According to r2SCAN + spin-orbit coupling, hole transport in andalusite-type Al2GeO5 has a Seebeck coefficient S at T = 600 K and doping concentration 1e+18 cm⁻³ of 751 uV/K, a Seebeck coefficient S at T = 600 K and doping concentration 1e+19 cm⁻³ of 552 uV/K, a Seebeck coefficient S at T = 600 K and doping concentration 1e+20 cm⁻³ of 355 uV/K and a Seebeck coefficient S at T = 600 K and doping concentration 1e+21 cm⁻³ of 165 uV/K.